crystal	symmetry	case	theory	remark	result
a single W adatom on Mo(110) with Zr in a quarter of its top layer	-	-	r2SCAN+rVV10	the added element's arrangement is assumed	distance to the nearest Mo atom (at the easiest hop's saddle) 2.23 Å; height above the clean surface's outermost atom (at the easiest hop's saddle) 1.61 Å; Bader charge (at the easiest hop's saddle) -0.40 e; magnitude of its Hirshfeld spin moment (at the easiest hop's saddle) 0.00 μB
Ru(EtCp)2 adsorbed on Al-terminated RuAl(100) precovered with 2.5 CH3 per nm²	-	periodic surface cell of 1.61 square nanometres	rev-vdW-DF2	-	net Bader charge on the adsorbate -0.07 e; work function change on adsorption -0.64 eV; highest harmonic wavenumber of the adsorbate 3146 cm-1
InP:C (F-43m, N_C = 3.1×10²⁰ cm⁻³, 1.56% of In sites)	-	neutral dopant superlattice, lattice fixed at the undoped r2SCAN+rVV10 value, 3m site, without SOC	LAK on r2SCAN geometries	not checked against measurements; another form is close in energy, and other methods may prefer it	shift on doping of the lowest level into which the valence band edge splits (majority spin) -0.009 eV; spectral weight of the lowest level into which the valence band edge splits (majority spin) 80 %; shift on doping of the second-lowest level into which the valence band edge splits (majority spin) 0.377 eV; spectral weight of the second-lowest level into which the valence band edge splits (majority spin) 11 %
hexagonal La2O3	-	Cr substitutional on La, spin-polarized, total moment 3 μB at charge state 0 and 4 μB at charge state -1	r²SCAN	such values missed their lab check	relaxation energy (charge 0, from the geometry of charge -1) 1.60 eV; relaxation energy (charge -1, from the geometry of charge 0) 1.57 eV
C	Fd-3m	Mg on C's site, neutral, 2 unpaired electrons	HSE06 (partly with r2SCAN force constants) + T-matrix and Boltzmann transport	the same calculation in r2SCAN missed its lab check; leaves out scattering by the defect's spin or reorientation; rough, as its spin state depends on the k-points; rough, as a distortion around the defect is nearly unstable	lattice thermal conductivity at 300 K (1e17 defects/cm³) 2530 W/(m K); lattice thermal conductivity at 300 K (1e18 defects/cm³) 2150 W/(m K); lattice thermal conductivity at 300 K (1e19 defects/cm³) 1160 W/(m K); lattice thermal conductivity at 300 K (1e20 defects/cm³) 313 W/(m K)
SiO2(101) (α-cristobalite, single SiOH: 4.9 nm⁻²)	-	intact adsorbed TaBr5, adsorbed at a surface density of 0.61 × 10¹⁴ per cm²	r2SCAN on r2SCAN+rVV10 geometries	-	shift of the vacuum level by the adsorbate (relative to the adsorbate-free surface) 0.30 eV
free-standing (111) slab of polar orthorhombic (Pca21) HfO2 with 6 cation layers	-	polar axis ∥ c, per 1×2 cell of 90 Å²: 2 OH⁻ on the positive face, 2 H⁺ on the negative face, 2 Al-for-Hf substitutions, 1 O vacancy, with Al in the surface cation layer at the negative end of the polarization	r2SCAN+rVV10	not checked against measurements; includes a lasting rearrangement of the host; sensitive to the arrangement of H	change on doping in the vacuum-level step (polarization's positive face minus polarization's negative face) -0.10 eV
amorphous 1:1:2 indium-gallium-zinc oxide	-	Zn atom (bonded to 4 O; 3.47 Å from the defect) at interstitial H (charge +1; as a hydroxyl; nearest metals Ga at 2.5 Å, In at 2.6 Å, In at 2.7 Å, Ga at 2.9 Å and Zn at 3.0 Å)	HSE06 on r2SCAN geometries	such values missed their lab check; a learned potential made the glass	quadrupole coupling C_Q of ⁶⁷Zn -19.8 MHz
cubic In2O3	Ia-3, No. 206	bixbyite structure, uniaxial tension along [110], other stresses relaxed	r²SCAN	-	volume change (at 1% tensile strain) 0.3 %; volume change (at 2.5% tensile strain) 0.8 %; volume change (at 5% tensile strain) 1.7 %; volume change (at 7.5% tensile strain) 2.5 %; volume change (at 10% tensile strain) 3.3 %; volume change (at 12.5% tensile strain) 4.2 %
rutile TiO2	-	Au substitutional on Ti, charge -3, atom: Ti with 6 O at 1.82 to 2.01 Å, 3.6 Å from the defect	PBEsol ΔSCF on r2SCAN geometries	such values missed their lab check, which had only other elements; less sure, as charge may have moved towards the hole	core-level Ti 2p binding-energy shift (relative to the perfect crystal) -0.75 eV
TiN(111) with a complete NH monolayer at the would-be N positions	-	surface N atom (bonded to H and 3 Ti, and to Ti of the adsorbate; 0.1 Å above the adsorbate-free surface's top heavy atom; one of 2 alike) beside the adsorbed product of the step N-TiCl3* + H → N-TiCl2* + HCl (earlier: TiCl4 binds at N-H and loses Cl as HCl), adsorbed at a surface density of 1.08 × 10¹⁴ per cm²	r2SCAN+rVV10	an idealized termination; the product may have lower forms	bond length N-H 1.02 Å; shortest bond length N-Ti 2.08 Å; longest bond length N-Ti 2.18 Å; bond length N-Ti (to the adsorbate) 2.10 Å
orthorhombic perovskite PbZrO3	Pbam, No. 55	Gd substitutional on Pb, 4h site, CN = 8 (O), d_avg = 2.73 Å	HSE06	the host's gap is unsure; the carriers may be the host's own; this method missed its lab check; 4f levels left out	transition level above valence band (+1/-1) 3.65 eV; transition level below conduction band (+1/-1) 0.28 eV
Co(CO)2(NO)* fragmentation step giving Co(CO)(NO)* + CO* on an Co(0001) slab	-	-	harmonic transition-state theory on r2SCAN+rVV10//rev-vdW-DF2	the same calculation in rev-vdW-DF2 missed its lab check on barriers; a ligand is bound by another atom than usual	log10 of the forward rate constant in s⁻¹ (200 °C) 5.9; log10 of the forward rate constant in s⁻¹ (300 °C) 7.2; log10 of the forward rate constant in s⁻¹ (400 °C) 8.0
the gas-phase oxidative addition Ru(cod)(CO)2 + CH4 → RuH(CH3)(cod)(CO)2	-	cod: 1,5-cyclooctadiene	ωB97X-D3(BJ)	-	C-H distance (broken bond, in the product) 2.45 Å; C-H Mayer bond order (broken bond, in the product) 0.02; Ru-C distance (new bond in the product) 2.14 Å; Ru-C Mayer bond order (new bond in the product) 0.94; Ru-H distance (new bond in the product) 1.62 Å; Ru-H Mayer bond order (new bond in the product) 0.77
W(110) (clean surface)	-	surface W atom (bonded to 10 W, and to C and Co of the adsorbate; level with the adsorbate-free surface's top heavy atom) beside the adsorbed product of the step CCTBA → CO* + C11H10Co2O5* (CCTBA dissociates at its Co-C bond), adsorbed at a surface density of 0.88 × 10¹⁴ per cm²	RPBE ΔSCF on r2SCAN+rVV10 geometries	its lab check passed, but had no case like this; the product may have lower forms	core-level W 4f7/2 binding energy (from the Fermi level, calibrated to one measured line) 31.18 eV; core-level W 4f7/2 binding-energy shift (relative to the substrate's own line) -0.21 eV
m-HfO2	-	vacancy–Si defect pair (V_O–Si_Hf), O site with 3 Hf ligands, mean bond length 2.08 Å, net spin moment 1 μB when the charge is +1 and 0 μB when it is 0, metastable geometry at charge 0	HSE06	one charge is never the lowest (negative U)	transition level above valence band (+1/0) 4.54 eV; transition level below conduction band (+1/0) 1.18 eV
inward diffusion of O at the Co/Si-terminated CoSi(100) surface	-	the most weakly bound atom of an adsorbed layer of 5.1 O atoms/nm² (4 per cell), with the others left on the surface, from its most stable site up to 2.15 Å deep to that 2.15 to 4.3 Å deep	RPBE on rescaled rev-vdW-DF2 geometries	not checked against measurements; magnetic, but relaxed without spin; not the effective barrier, as the route passes a lower minimum that would trap the atom	energy of the saddle point relative to the starting site (without zero-point energy) 2.09 eV
β-Si3N4(0001) with 6.0 NH2 and 6.0 NH per nm²	-	etch step (*N)2(*NH)Si(NH2) + HF(g) + H2O(g) → (*N)2(*NH)SiF + H2O(g) + NH3(g) (HF replacing NH2, with H2O as the proton's relay), 1.50 nm² cell	ωB97M-V//r2SCAN+rVV10	r2SCAN+rVV10 missed its lab check on barriers; a lower path may exist	activation barrier (from the adsorbed state) 1.08 eV; transition-state energy (relative to the separated reactants) -0.23 eV; reverse barrier (from the adsorbed products) 1.59 eV
elementary step SiH(CH3)3* → SiH(CH3)2* + CH3* on Ru(0001) at an Cl precoverage of 5.9 nm⁻²	-	periodic surface cell of 1.02 square nanometres	RPBE//rev-vdW-DF2	the barrier may be too high, as the path starts above the reactants' lowest state; only an estimate, as no saddle converged; the clean surface's value is doubtful	energy of the transition state less that on the clean surface, both relative to the gas -0.21 eV
reactant complex (RC) for the ligand-exchange reaction TiH2Br2 + AlH3 → TiH3Br + AlH2Br in the gas phase	-	2S+1 = 1	ωB97X-D3(BJ)	-	Al-Br distance (bond that the reaction forms) 4.26 Å; Al-Br Mayer bond order (bond that the reaction forms) 0.00
HNMe2 adsorbed on hydroxylated tetragonal SrTiO3(001), SrO-ended, with 3.3 OH that bridge two Sr and 3.3 lattice OH per nm²	-	adsorbed as the whole molecule, 0.83 per square nanometre	r2SCAN+rVV10	the real surface's reconstruction is left out; the surface is metastable, as it has a lower form	net Bader charge on the adsorbate -0.02 e; vacuum level shift on adsorption -0.17 eV
Al(C2H5)2 on the Al/Cu-terminated (101) facet of the θ phase of CuAl2	-	-	rev-vdW-DF2	-	net Bader charge on the adsorbate 0.44 e; work function change on adsorption (one adsorbate per 1.41 nm²) -0.13 eV; highest harmonic wavenumber of the adsorbate 2979 cm-1
Ga-Zn-O in the amorphous phase (Ga:Zn at. ratio 5:1)	-	Ga atom (neighbours O at 1.81, 1.83, 1.90 and 1.98 Å; nearest metal Ga at 3.16 Å; 3.32 Å from the defect) at an O vacancy (charge +2; the missing O was bonded to 3 Ga; nearest metals Ga at 1.8 Å, Ga at 2.4 Å, Ga at 2.6 Å, Ga at 2.9 Å and Ga at 3.3 Å)	HSE06 on r2SCAN geometries	such values missed their lab check; a learned potential made the glass; includes a lasting rearrangement of the glass	quadrupole coupling C_Q of ⁷¹Ga 19.8 MHz; field-gradient asymmetry η 0.83
an O vacancy near the interface of SiO2 on relaxed Si0.25Ge0.75(001)	-	4.0 Å into the amorphous SiO2 from interface 1, at a site bonded to 2 Si, Fermi level at the VBM of Si0.25Ge0.75, against O2 molecules	r²SCAN	one site in one model; not checked against measurements	formation energy (charge +1) 8.52 eV; formation energy (charge 0) 5.60 eV